Calculated properties

At the DFT (r2SCAN) level, the (100) surface of CaGa3Al [I4mm] (6.5 Å film) shows a γ_surf of 0.79 J m-2. At the HSE06+D3(BJ) level, a two-dimensional (2D) nanosheet of WReTe4 [P-1, no. 2] (N = 2 layers) shows a mean density of states in a window of roughly ±0.2 eV centred on EF of 0.209 states/eV per atom. At the hybrid DFT (HSE06) level, substitutional tantalum on the tungsten site (TaW) in B2 WMo (1 out of 16) shows a mean density of states in a window of roughly ±0.4 eV centred on EF of 0.363 states/eV per atom. According to rVV10, a two-dimensional (2D) nanosheet of GaSnTe [R-3m, no. 166] (1-layer-thick film) has an enthalpy of formation of -0.10 eV atom⁻¹. At the DFT (PBEsol) level, the (100) surface of HfFeNiSi2 [I-4m2] (5.5 Å film) shows a mean density of states in a window of roughly ±0.2 eV centred on EF of 0.753 states/eV per atom, a spin polarisation of the electronic states near the Fermi level of 14.53 % and a largest on-site spin moment of 1.114 Bohr magnetons. According to BEEF-vdW, neutral carbon in an interstitial position (C(i)) in Ti6PtIn [Pm-3, no. 200] (32-atom supercell, elemental reference states) (remark: doubtful: it includes the strain energy of another functional's geometry) has a formation energy E_f of 0.80 eV. At the optB88-vdW level, VNbO4 [I-4m2] shows a mean density of states in a window of roughly ±0.4 eV centred on EF of 0.529 states/eV per atom, a spin polarisation of the electronic states near the Fermi level of 89.36 % and a largest on-site spin moment of 1.697 Bohr magnetons. According to N12, Pt2InGa3 [Pn-3m, no. 224] has an E_mix (ref. PtIn2 and PtGa2, both Fm-3m) of 50.34 meV/atom.